Calculated properties

Compound	Symmetry	System	Method	T_N (fit to magnetic configurations) [K]	lab value
NiO	Fm-3m	transition: Néel	r2SCAN+U fit to orders, Monte Carlo	329	Néel temperature = 525 K (NaCl type)